When a (112̄0) slab of layered LiRhO₂ (film thickness 6.1 Å) is calculated with HSE06, the calculated Eg is 1.3 eV.
When the (100) surface of InAl2P2Sb (I-4m2) (6.2 Å film) is calculated with mBEEF, the valence band maximum below the vacuum level is 5.3 eV.